DFT results

bare AlN(10-10), surface Al atom (bonded to 4 N, and to In of the adsorbate; 1.0 Å below the adsorbate-free surface's top heavy atom) beside intact adsorbed InMe3, coverage 1.08 per nm² | r2SCAN+rVV10 (remark: partly dissociated, with a bond stretched by over 18%; at best metastable, as a reacted form is lower) | minimum Al–N bond length 1.84 Å | longest Al–N bond length 1.89 Å | Al–In(ads) bond length 2.65 Å